DFT results

- Rh1 Sb5 Ti10 (space group I422): r2SCAN meta-GGA unscreened free-carrier plasma energy ħω_p 2.00 eV, minimum unscreened plasma energy over polarizations 1.28 eV, lowest plasmon energy 17.74 eV, LSPR quality factor −ε′/ε″ (λ = 633 nm) 0.02, total solar absorptance of an opaque surface 45 %, luminous transmittance of a 10 nm thick film 34 %